Simulation summary

[PbCl2(H2O)] in aqueous solution (S = 0 state in trigonal-pyramidal geometry) was studied in B3LYP-D4/C-PCM with no outer waters, where its maximum harmonic frequency ω_max equals 3814 cm⁻¹.
Within B3LYP-D4/C-PCM with no outer waters, the aqueous species Co(OH)4²⁻ (tetrahedral, quartet) is found to have a maximum harmonic frequency ω_max of 3804 cm⁻¹.